Simulation summary

Q: What does r2SCAN give for Mo solute in Pt-Al compound PtAl2 (Fm-3m) (element-rich limits at μi = μi(pure element) or where a vacancy formation energy reaches zero, other compounds neglected) (remark: this method missed its lab check)?
A: The equilibrium Ea for Al-vacancy-assisted diffusion from the ground-state site, Pt-rich is 2.33 eV and the Q (V_Al mechanism, equilibrium, Al-rich, from the most stable site) is 4.35 eV.